Relaxed structures from a DFT study of Ru substituting for Si at the coincidence interface of C54 TiSi2(001) with Ti-terminated TiN(111)

They can include metastable forms and reference structures, such as a clean host or a free molecule. Learned potentials proposed many of the starting structures, and made any amorphous part.

A slab (N57RuSi83Ti118, net moment 6.8 μB), relaxed in r2SCAN with the first 59 atoms held:
259
Lattice="11.873 4.1324 0 2.3153 12.3972 0 0 0 33.44" pbc="T T F"
N 5.993 2.881 12.629
N 10.833 10.036 12.637
N 9.554 12.662 12.638
N 11.152 15.067 12.637
N 1.489 0.721 12.671
N 3.136 3.07 12.661
N 10.489 5.062 12.72
N 7.623 5.269 12.656
N 4.684 5.479 12.679
N 1.853 5.725 12.714
N 12.097 7.457 12.729
N 9.222 7.666 12.7
N 6.315 7.886 12.724
N 3.45 8.088 12.681
N 7.937 10.29 12.687
N 5.061 10.464 12.736
N 2.166 10.709 12.698
N 12.441 12.46 12.67
N 6.671 12.865 12.661
Ti 6.109 4.567 13.722
Ti 10.93 11.698 13.731
Ti 4.564 2.109 13.843
Ti 7.717 6.919 13.849
Ti 9.324 9.356 13.83
Ti 5.141 12.143 13.834
Ti 1.655 2.391 13.873
Ti 8.968 4.285 13.901
Ti 3.227 4.673 13.916
Ti 4.81 7.104 13.888
Ti 1.941 7.447 13.91
Ti 12.232 9.164 13.885
Ti 3.497 9.743 13.884
Ti 8.077 11.992 13.892
Ti 2.341 12.381 13.874
Ti 12.467 14.15 13.855
Ti 9.672 14.332 13.866
Ti 10.572 6.721 13.986
Ti 6.492 9.552 13.988
Si 6.182 6.657 16.047
Si 10.833 9.557 16.049
Si 13.532 13.508 16.039
Si 8.488 13.602 16.032
Si 1.203 1.204 16.094
Si 3.486 2.709 16.054
Si 8.522 5.519 16.061
Si 8.543 10.79 16.062
Si 3.856 11.013 16.078
Si 10.798 15.091 16.07
Ti 6.071 3.892 16.218
Si 3.765 5.577 16.19
Si 1.316 6.602 16.196
Ti 10.915 12.4 16.217
Ti 1.279 3.96 16.28
Ti 10.782 3.991 16.3
Ti 3.899 8.213 16.301
Ti 8.494 8.15 16.286
Ti 6.212 12.269 16.264
Si 6.184 9.599 16.443
Si 10.831 6.714 16.457
Ru 9.581 12.668 4.71
Ti 4.502 2.145 6.493
Ti 1.616 2.37 6.506
Ti 8.983 4.324 6.511
Ti 6.11 4.539 6.505
Ti 3.226 4.76 6.505
Ti 10.601 6.73 6.508
Ti 7.726 6.948 6.508
Ti 4.84 7.16 6.5
Ti 1.945 7.379 6.512
Ti 12.21 9.124 6.515
Ti 9.335 9.346 6.499
Ti 6.463 9.558 6.516
Ti 3.566 9.77 6.513
Ti 10.899 11.759 6.48
Ti 8.127 11.968 6.48
Ti 5.2 12.156 6.516
Ti 12.551 14.111 6.491
Ti 9.684 14.272 6.477
Ti 14.178 16.506 6.507
N 2.992 1.428 7.663
N 7.488 3.622 7.663
N 4.605 3.819 7.659
N 1.723 4.04 7.665
N 11.983 5.781 7.666
N 9.106 6 7.668
N 6.221 6.217 7.66
N 3.337 6.435 7.66
N 10.715 8.391 7.669
N 7.838 8.608 7.67
N 4.954 8.824 7.665
N 2.071 9.044 7.667
N 12.344 10.773 7.67
N 9.449 10.995 7.698
N 6.556 11.207 7.671
N 3.689 11.435 7.671
N 11.066 13.393 7.696
N 8.183 13.608 7.694
N 12.682 15.784 7.664
Ti 1.487 0.703 8.899
Ti 5.99 2.892 8.887
Ti 3.105 3.094 8.894
Ti 10.484 5.059 8.905
Ti 7.603 5.289 8.892
Ti 4.721 5.492 8.887
Ti 1.851 5.699 8.903
Ti 12.1 7.447 8.904
Ti 9.218 7.669 8.905
Ti 6.331 7.885 8.905
Ti 3.454 8.096 8.904
Ti 10.845 10.05 8.897
Ti 7.933 10.269 8.905
Ti 5.058 10.482 8.908
Ti 2.185 10.71 8.899
Ti 12.455 12.439 8.894
Ti 9.564 12.664 8.921
Ti 6.672 12.87 8.898
Ti 11.182 15.076 8.895
N 4.487 2.149 10.161
N 1.604 2.374 10.184
N 8.989 4.341 10.172
N 6.101 4.557 10.159
N 3.219 4.763 10.177
N 10.604 6.721 10.187
N 7.723 6.945 10.186
N 4.831 7.161 10.181
N 1.958 7.375 10.178
N 12.22 9.108 10.184
N 9.331 9.323 10.18
N 6.444 9.541 10.194
N 3.566 9.764 10.191
N 10.952 11.716 10.174
N 8.053 11.934 10.179
N 5.18 12.15 10.182
N 12.563 14.124 10.169
N 9.679 14.338 10.165
N 14.179 16.515 10.187
Ti 2.982 1.428 11.45
Ti 7.493 3.609 11.426
Ti 4.592 3.827 11.43
Ti 6.208 6.225 11.442
Ti 12.336 10.778 11.443
Ti 9.438 10.983 11.43
Ti 11.063 13.397 11.428
Ti 8.184 13.605 11.438
Ti 1.724 4.044 11.481
Ti 11.985 5.787 11.488
Ti 9.107 5.997 11.474
Ti 3.338 6.426 11.471
Ti 10.723 8.377 11.471
Ti 7.82 8.599 11.482
Ti 4.952 8.828 11.497
Ti 2.057 9.045 11.456
Ti 6.563 11.204 11.478
Ti 3.68 11.436 11.46
Ti 12.684 15.79 11.472
Ti 4.93 1.939 18.235
Ti 12.07 14.343 18.236
Si 2.59 3.349 18.339
Si 7.367 3.342 18.294
Si 4.872 4.683 18.308
Ti 7.311 6.076 18.322
Si 2.541 8.794 18.336
Ti 9.694 10.207 18.313
Si 2.579 11.589 18.322
Si 12.118 11.601 18.307
Si 9.621 12.948 18.291
Si 4.855 12.961 18.309
Si 9.638 4.722 18.383
Ti 2.558 6.071 18.387
Ti 12.09 6.054 18.424
Si 4.993 7.459 18.404
Si 9.686 7.473 18.433
Si 7.314 8.814 18.425
Si 12.009 8.81 18.395
Ti 4.902 10.229 18.41
Si 7.356 11.559 18.363
Si 4.995 3.315 20.439
Si 7.24 12.961 20.446
Si 12.008 12.966 20.435
Ti 9.653 14.342 20.447
Si 0.167 0.519 20.514
Ti 2.573 1.943 20.489
Si 2.531 4.68 20.495
Si 7.268 4.664 20.468
Ti 4.937 6.046 20.491
Ti 9.685 6.065 20.53
Si 2.59 7.47 20.487
Si 7.333 7.452 20.517
Si 12.091 7.472 20.514
Si 4.909 8.806 20.509
Si 9.649 8.841 20.515
Ti 2.551 10.205 20.475
Ti 7.309 10.219 20.522
Ti 12.062 10.227 20.489
Si 4.961 11.629 20.51
Si 9.725 11.621 20.455
Si 12.07 15.716 20.451
Si 1.355 2.622 22.631
Si 6.114 2.616 22.605
Ti 3.764 3.995 22.592
Ti 8.525 4.008 22.587
Si 1.399 5.379 22.619
Si 6.168 5.39 22.623
Si 10.933 5.385 22.628
Si 3.716 6.753 22.586
Si 8.466 6.76 22.634
Ti 10.868 8.141 22.626
Ti 6.12 8.15 22.648
Si 3.766 9.54 22.601
Si 6.073 10.901 22.64
Si 10.825 10.894 22.596
Ti 3.726 12.276 22.633
Ti 8.476 12.281 22.582
Ti 13.232 12.277 22.596
Si 6.134 13.649 22.618
Si 10.883 13.658 22.573
Si 13.19 15.013 22.606
Si 8.522 9.55 22.657
Si 3.755 2.63 24.722
Si 3.74 5.405 24.71
Si 8.509 5.383 24.731
Si 1.322 6.751 24.73
Ti 3.741 8.13 24.713
Si 10.823 9.565 24.733
Si 3.732 10.863 24.747
Si 8.429 10.92 24.742
Ti 10.877 12.292 24.744
Si 13.296 13.639 24.743
Si 10.873 15.005 24.691
Si 1.431 1.243 24.767
Ti 1.342 4.011 24.813
Ti 6.141 3.998 24.8
Ti 10.906 4.001 24.788
Si 6.052 6.741 24.756
Si 10.841 6.748 24.751
Ti 8.472 8.112 24.8
Si 6.176 9.565 24.819
Ti 6.123 12.284 24.807
Si 8.517 13.621 24.762
Ti 4.978 1.974 26.828
Si 7.5 3.086 26.809
Si 2.702 3.244 26.84
Si 4.752 4.749 26.837
Ti 7.246 6.021 26.843
Ti 12.085 6.095 26.85
Ti 9.535 10.216 26.841
Si 2.672 11.563 26.843
Si 12.159 11.614 26.849
Ti 12.102 14.339 26.841
Si 9.525 4.729 26.855
Ti 2.51 6.045 26.864
Si 9.784 7.357 26.882
Si 4.937 7.482 26.885
Si 2.593 8.775 26.887
Si 11.819 8.963 26.875
Ti 4.902 10.187 26.904
Si 9.493 12.865 26.879
Si 4.818 12.995 26.881
Si 7.184 8.822 26.95

A slab (N57RuSi83Ti118, net moment 9.8 μB), relaxed in r2SCAN with the first 59 atoms held:
259
Lattice="11.873 4.1324 0 2.3153 12.3972 0 0 0 33.44" pbc="T T F"
N 5.993 2.881 12.629
N 10.833 10.036 12.637
N 9.554 12.662 12.638
N 11.152 15.067 12.637
N 1.489 0.721 12.671
N 3.136 3.07 12.661
N 10.489 5.062 12.72
N 7.623 5.269 12.656
N 4.684 5.479 12.679
N 1.853 5.725 12.714
N 12.097 7.457 12.729
N 9.222 7.666 12.7
N 6.315 7.886 12.724
N 3.45 8.088 12.681
N 7.937 10.29 12.687
N 5.061 10.464 12.736
N 2.166 10.709 12.698
N 12.441 12.46 12.67
N 6.671 12.865 12.661
Ti 6.109 4.567 13.722
Ti 10.93 11.698 13.731
Ti 4.564 2.109 13.843
Ti 7.717 6.919 13.849
Ti 9.324 9.356 13.83
Ti 5.141 12.143 13.834
Ti 1.655 2.391 13.873
Ti 8.968 4.285 13.901
Ti 3.227 4.673 13.916
Ti 4.81 7.104 13.888
Ti 1.941 7.447 13.91
Ti 12.232 9.164 13.885
Ti 3.497 9.743 13.884
Ti 8.077 11.992 13.892
Ti 2.341 12.381 13.874
Ti 12.467 14.15 13.855
Ti 9.672 14.332 13.866
Ti 10.572 6.721 13.986
Ti 6.492 9.552 13.988
Si 6.182 6.657 16.047
Si 10.833 9.557 16.049
Si 13.532 13.508 16.039
Si 8.488 13.602 16.032
Si 1.203 1.204 16.094
Si 3.486 2.709 16.054
Si 8.522 5.519 16.061
Si 8.543 10.79 16.062
Si 3.856 11.013 16.078
Si 10.798 15.091 16.07
Ti 6.071 3.892 16.218
Si 3.765 5.577 16.19
Si 1.316 6.602 16.196
Ti 10.915 12.4 16.217
Ti 1.279 3.96 16.28
Ti 10.782 3.991 16.3
Ti 3.899 8.213 16.301
Ti 8.494 8.15 16.286
Ti 6.212 12.269 16.264
Si 6.184 9.599 16.443
Si 10.831 6.714 16.457
Ti 4.488 2.155 6.504
Ti 1.608 2.373 6.51
Ti 8.991 4.333 6.507
Ti 6.106 4.551 6.503
Ti 3.222 4.767 6.507
Ti 10.603 6.722 6.513
Ti 7.722 6.941 6.51
Ti 4.84 7.161 6.512
Ti 1.958 7.377 6.51
Ti 12.215 9.114 6.511
Ti 9.335 9.328 6.511
Ti 6.455 9.548 6.514
Ti 3.575 9.77 6.515
Ti 10.95 11.723 6.502
Ti 8.069 11.939 6.505
Ti 5.189 12.158 6.512
Ti 2.312 12.38 6.511
Ti 12.569 14.12 6.505
Ti 9.687 14.336 6.499
N 2.988 1.429 7.669
N 7.487 3.607 7.662
N 4.602 3.824 7.662
N 1.723 4.041 7.671
N 11.983 5.781 7.675
N 9.105 5.998 7.674
N 6.219 6.217 7.67
N 3.337 6.436 7.67
N 10.717 8.386 7.674
N 7.835 8.604 7.674
N 4.955 8.823 7.676
N 2.077 9.044 7.672
N 12.332 10.782 7.669
N 9.449 10.995 7.667
N 6.569 11.213 7.671
N 3.691 11.435 7.677
N 11.066 13.393 7.661
N 8.183 13.608 7.662
N 12.685 15.787 7.67
Ti 1.488 0.704 8.904
Ti 5.984 2.88 8.884
Ti 3.102 3.097 8.897
Ti 10.485 5.057 8.91
Ti 7.602 5.276 8.893
Ti 4.717 5.49 8.892
Ti 1.841 5.707 8.904
Ti 12.099 7.447 8.909
Ti 9.216 7.665 8.908
Ti 6.334 7.882 8.91
Ti 3.455 8.1 8.91
Ti 10.832 10.054 8.895
Ti 7.947 10.27 8.903
Ti 5.069 10.488 8.909
Ti 2.19 10.711 8.903
Ti 12.447 12.45 8.89
Ti 9.564 12.664 8.885
Ti 6.682 12.879 8.895
Ti 11.183 15.062 8.893
N 4.486 2.15 10.164
N 1.604 2.374 10.187
N 8.989 4.336 10.173
N 6.1 4.553 10.16
N 3.214 4.766 10.177
N 10.604 6.72 10.19
N 7.723 6.94 10.186
N 4.831 7.161 10.185
N 1.955 7.378 10.178
N 12.216 9.111 10.184
N 9.331 9.321 10.183
N 6.448 9.542 10.194
N 3.571 9.765 10.191
N 10.947 11.72 10.165
N 8.058 11.936 10.171
N 5.184 12.152 10.183
N 12.565 14.125 10.172
N 9.678 14.332 10.156
N 14.18 16.515 10.19
Ti 7.493 3.609 11.426
Ti 4.593 3.826 11.432
Ti 6.208 6.224 11.443
Ti 12.336 10.777 11.444
Ti 9.438 10.984 11.431
Ti 11.062 13.396 11.428
Ti 8.186 13.605 11.437
Ti 2.983 1.427 11.451
Ti 1.724 4.044 11.482
Ti 11.985 5.787 11.489
Ti 9.107 5.997 11.475
Ti 3.337 6.426 11.472
Ti 10.722 8.378 11.472
Ti 7.82 8.6 11.484
Ti 4.952 8.828 11.498
Ti 2.057 9.044 11.457
Ti 6.563 11.204 11.478
Ti 3.681 11.435 11.461
Ti 12.684 15.79 11.473
Ti 4.932 1.941 18.235
Ti 12.071 14.344 18.235
Si 7.369 3.343 18.29
Si 2.592 3.353 18.339
Si 4.873 4.688 18.31
Ti 7.312 6.075 18.318
Si 2.539 8.796 18.338
Ti 9.693 10.207 18.314
Si 2.58 11.59 18.327
Si 12.118 11.601 18.306
Si 9.621 12.949 18.288
Si 4.855 12.964 18.308
Si 9.64 4.725 18.385
Ti 2.558 6.073 18.389
Ti 12.092 6.055 18.427
Si 4.995 7.459 18.404
Si 9.689 7.471 18.433
Si 7.314 8.813 18.423
Si 12.008 8.808 18.398
Ti 4.902 10.232 18.408
Si 7.355 11.562 18.363
Si 4.992 3.32 20.437
Si 7.238 12.963 20.444
Si 12.005 12.967 20.43
Ti 9.649 14.343 20.441
Si 12.067 15.717 20.449
Si 0.167 0.518 20.52
Ti 2.569 1.947 20.488
Si 2.528 4.681 20.499
Si 7.276 4.664 20.465
Ti 4.938 6.054 20.497
Ti 9.696 6.066 20.537
Si 7.344 7.446 20.509
Si 2.59 7.47 20.493
Si 12.102 7.471 20.524
Si 4.906 8.812 20.505
Si 9.658 8.84 20.516
Ti 2.549 10.202 20.483
Ti 7.312 10.218 20.521
Ti 12.064 10.229 20.489
Si 4.953 11.635 20.501
Si 9.722 11.625 20.453
Si 6.117 2.622 22.599
Ti 3.772 4.016 22.596
Ti 8.53 4.012 22.595
Si 1.407 5.394 22.632
Si 6.178 5.388 22.607
Si 10.951 5.39 22.644
Si 3.707 6.762 22.608
Si 8.473 6.766 22.637
Ti 6.12 8.136 22.62
Ti 10.876 8.137 22.634
Si 3.76 9.518 22.62
Si 8.522 9.531 22.647
Si 6.056 10.889 22.603
Si 10.818 10.882 22.581
Ti 3.735 12.279 22.644
Ti 8.471 12.275 22.587
Ti 13.217 12.276 22.594
Si 6.133 13.677 22.596
Si 10.877 13.665 22.558
Si 13.191 15.033 22.605
Si 1.362 2.611 22.661
Si 3.805 2.663 24.716
Si 3.775 5.418 24.728
Si 8.537 5.392 24.733
Si 6.104 6.739 24.736
Si 1.315 6.78 24.744
Si 6.132 9.539 24.727
Si 10.86 9.553 24.735
Si 3.667 10.849 24.75
Ti 10.839 12.276 24.705
Si 8.531 13.653 24.726
Si 13.232 13.665 24.721
Si 10.828 14.997 24.707
Si 1.474 1.191 24.847
Ti 1.395 4.025 24.834
Ti 6.152 4.024 24.787
Ti 10.902 3.996 24.806
Si 10.886 6.752 24.77
Ti 3.726 8.118 24.787
Ti 8.505 8.142 24.813
Si 8.415 10.919 24.775
Ti 6.098 12.277 24.771
Ti 5.027 1.937 26.847
Si 7.485 3.254 26.82
Ti 2.514 6.1 26.836
Si 2.406 8.897 26.839
Si 7.165 8.903 26.841
Si 2.672 2.94 26.859
Si 4.685 4.658 26.855
Si 9.59 4.779 26.851
Ti 7.321 6.063 26.857
Ti 12.134 6.07 26.866
Si 5.068 7.358 26.855
Si 9.856 7.406 26.895
Si 11.896 8.971 26.864
Ti 4.9 10.15 26.866
Ti 9.619 10.224 26.854
Si 2.857 11.725 26.888
Si 12.028 11.661 26.887
Si 9.652 12.925 26.861
Ti 12.059 14.38 26.86
Si 7.265 11.583 27.011
Ru 5.096 12.849 26.98

A slab (N57RuSi83Ti118, net moment 9.9 μB), relaxed in r2SCAN with the first 59 atoms held:
259
Lattice="11.873 4.1324 0 2.3153 12.3972 0 0 0 33.44" pbc="T T F"
N 5.993 2.881 12.629
N 10.833 10.036 12.637
N 9.554 12.662 12.638
N 11.152 15.067 12.637
N 1.489 0.721 12.671
N 3.136 3.07 12.661
N 10.489 5.062 12.72
N 7.623 5.269 12.656
N 4.684 5.479 12.679
N 1.853 5.725 12.714
N 12.097 7.457 12.729
N 9.222 7.666 12.7
N 6.315 7.886 12.724
N 3.45 8.088 12.681
N 7.937 10.29 12.687
N 5.061 10.464 12.736
N 2.166 10.709 12.698
N 12.441 12.46 12.67
N 6.671 12.865 12.661
Ti 6.109 4.567 13.722
Ti 10.93 11.698 13.731
Ti 4.564 2.109 13.843
Ti 7.717 6.919 13.849
Ti 9.324 9.356 13.83
Ti 5.141 12.143 13.834
Ti 1.655 2.391 13.873
Ti 8.968 4.285 13.901
Ti 3.227 4.673 13.916
Ti 4.81 7.104 13.888
Ti 1.941 7.447 13.91
Ti 12.232 9.164 13.885
Ti 3.497 9.743 13.884
Ti 8.077 11.992 13.892
Ti 2.341 12.381 13.874
Ti 12.467 14.15 13.855
Ti 9.672 14.332 13.866
Ti 10.572 6.721 13.986
Ti 6.492 9.552 13.988
Si 6.182 6.657 16.047
Si 10.833 9.557 16.049
Si 13.532 13.508 16.039
Si 8.488 13.602 16.032
Si 1.203 1.204 16.094
Si 3.486 2.709 16.054
Si 8.522 5.519 16.061
Si 8.543 10.79 16.062
Si 3.856 11.013 16.078
Si 10.798 15.091 16.07
Ti 6.071 3.892 16.218
Si 3.765 5.577 16.19
Si 1.316 6.602 16.196
Ti 10.915 12.4 16.217
Ti 1.279 3.96 16.28
Ti 10.782 3.991 16.3
Ti 3.899 8.213 16.301
Ti 8.494 8.15 16.286
Ti 6.212 12.269 16.264
Si 6.184 9.599 16.443
Si 10.831 6.714 16.457
Ti 4.488 2.155 6.504
Ti 1.608 2.373 6.51
Ti 8.991 4.333 6.507
Ti 6.106 4.551 6.503
Ti 3.222 4.767 6.507
Ti 10.603 6.722 6.513
Ti 7.722 6.941 6.51
Ti 4.84 7.161 6.512
Ti 1.958 7.377 6.51
Ti 12.215 9.114 6.511
Ti 9.335 9.328 6.511
Ti 6.455 9.549 6.514
Ti 3.575 9.77 6.515
Ti 10.95 11.723 6.502
Ti 8.069 11.939 6.505
Ti 5.189 12.158 6.512
Ti 2.312 12.38 6.511
Ti 12.569 14.12 6.505
Ti 9.687 14.336 6.499
N 2.988 1.429 7.669
N 7.487 3.607 7.662
N 4.603 3.824 7.662
N 1.723 4.041 7.671
N 11.983 5.781 7.675
N 9.105 5.998 7.674
N 6.219 6.217 7.67
N 3.337 6.436 7.67
N 10.717 8.386 7.674
N 7.835 8.604 7.674
N 4.955 8.823 7.676
N 2.077 9.044 7.673
N 12.332 10.782 7.669
N 9.449 10.995 7.667
N 6.569 11.213 7.671
N 3.691 11.435 7.677
N 11.066 13.393 7.661
N 8.183 13.608 7.662
N 12.685 15.787 7.67
Ti 1.488 0.704 8.904
Ti 5.984 2.88 8.884
Ti 3.102 3.097 8.897
Ti 10.485 5.057 8.91
Ti 7.602 5.276 8.893
Ti 4.717 5.49 8.892
Ti 1.841 5.707 8.904
Ti 12.099 7.447 8.909
Ti 9.216 7.665 8.908
Ti 6.334 7.882 8.91
Ti 3.455 8.1 8.91
Ti 10.832 10.054 8.895
Ti 7.947 10.27 8.903
Ti 5.069 10.488 8.909
Ti 2.19 10.711 8.903
Ti 12.447 12.45 8.89
Ti 9.565 12.664 8.885
Ti 6.682 12.879 8.895
Ti 11.183 15.062 8.893
N 4.486 2.15 10.164
N 1.604 2.374 10.187
N 8.989 4.336 10.173
N 6.1 4.553 10.16
N 3.214 4.766 10.177
N 10.604 6.72 10.19
N 7.723 6.94 10.186
N 4.831 7.161 10.185
N 1.955 7.378 10.178
N 12.216 9.111 10.184
N 9.33 9.321 10.183
N 6.448 9.542 10.194
N 3.571 9.765 10.191
N 10.947 11.72 10.165
N 8.058 11.936 10.171
N 5.184 12.152 10.183
N 12.565 14.125 10.172
N 9.678 14.332 10.156
N 14.18 16.515 10.19
Ti 7.493 3.609 11.425
Ti 4.593 3.826 11.432
Ti 6.208 6.224 11.443
Ti 12.336 10.778 11.443
Ti 9.438 10.984 11.431
Ti 11.062 13.396 11.428
Ti 8.186 13.605 11.437
Ti 2.983 1.428 11.451
Ti 1.724 4.044 11.482
Ti 11.985 5.787 11.489
Ti 9.107 5.997 11.475
Ti 3.337 6.426 11.472
Ti 10.722 8.378 11.472
Ti 7.82 8.6 11.484
Ti 4.953 8.828 11.498
Ti 2.057 9.044 11.458
Ti 6.563 11.204 11.478
Ti 3.681 11.436 11.461
Ti 12.684 15.79 11.474
Ti 4.93 1.939 18.233
Ti 12.07 14.344 18.235
Si 7.369 3.346 18.297
Si 2.593 3.357 18.333
Si 4.872 4.689 18.311
Ti 7.313 6.078 18.324
Si 2.537 8.788 18.333
Ti 9.693 10.208 18.313
Si 2.58 11.591 18.321
Si 12.121 11.598 18.312
Si 9.621 12.949 18.292
Si 4.855 12.957 18.305
Si 9.639 4.729 18.384
Ti 2.559 6.073 18.381
Ti 12.093 6.057 18.422
Si 4.994 7.452 18.413
Si 9.691 7.476 18.436
Si 7.312 8.81 18.427
Si 12.007 8.818 18.4
Ti 4.899 10.224 18.41
Si 7.354 11.552 18.357
Si 4.998 3.315 20.429
Si 7.248 12.953 20.43
Si 12.006 12.969 20.432
Si 12.062 15.725 20.442
Si 0.167 0.518 20.509
Ti 2.574 1.949 20.47
Si 2.535 4.683 20.488
Si 7.271 4.668 20.478
Ti 4.941 6.04 20.516
Ti 9.688 6.072 20.538
Si 2.605 7.463 20.484
Si 7.33 7.454 20.53
Si 12.092 7.474 20.514
Si 4.908 8.798 20.517
Si 9.647 8.845 20.518
Ti 2.556 10.202 20.467
Ti 7.309 10.217 20.523
Ti 12.059 10.231 20.508
Si 4.961 11.635 20.496
Si 9.726 11.624 20.461
Ti 9.656 14.342 20.452
Si 6.146 13.672 22.545
Si 1.362 2.616 22.627
Si 6.15 2.658 22.61
Ti 3.782 4 22.581
Ti 8.536 4.029 22.597
Si 1.409 5.359 22.619
Si 10.949 5.403 22.637
Si 3.712 6.747 22.621
Ti 10.871 8.142 22.625
Si 3.749 9.531 22.616
Si 6.046 10.86 22.619
Si 10.811 10.906 22.636
Ti 3.727 12.27 22.636
Ti 8.465 12.263 22.588
Ti 13.229 12.251 22.575
Si 10.88 13.637 22.59
Si 13.192 15.038 22.572
Si 6.194 5.389 22.666
Si 8.462 6.771 22.655
Ti 6.103 8.152 22.677
Si 8.519 9.524 22.653
Si 13.284 13.653 24.592
Si 10.999 15.001 24.65
Si 3.813 2.626 24.685
Si 3.805 5.358 24.733
Si 1.314 6.718 24.731
Si 10.85 9.548 24.733
Ti 6.128 12.302 24.689
Si 8.523 13.66 24.67
Si 1.47 1.229 24.783
Ti 1.396 3.988 24.809
Ti 10.874 4.042 24.787
Si 8.577 5.435 24.767
Si 6.034 6.743 24.792
Si 10.885 6.753 24.766
Ti 3.689 8.123 24.773
Ti 8.443 8.133 24.84
Si 3.632 10.893 24.762
Si 8.448 10.918 24.753
Ti 6.252 3.965 24.883
Si 6.045 9.568 24.876
Ti 10.874 12.313 24.852
Si 9.893 14.656 26.71
Ti 4.989 1.843 26.778
Si 2.834 3.135 26.838
Ti 2.475 5.819 26.841
Ti 12.262 6.244 26.845
Ti 9.47 9.992 26.838
Ru 6.926 11.367 26.812
Ti 12.538 14.355 26.784
Si 9.071 4.349 26.881
Si 4.84 4.714 26.864
Ti 7.338 6.253 26.887
Si 9.877 7.233 26.891
Si 4.867 7.375 26.95
Si 11.802 8.926 26.863
Si 12.253 11.522 26.867
Si 2.692 11.92 26.924
Si 9.061 12.408 26.909
Ti 4.529 10.078 26.986
Si 4.963 12.86 26.951
Si 6.956 8.913 27.069
Si 2.69 8.307 27.302
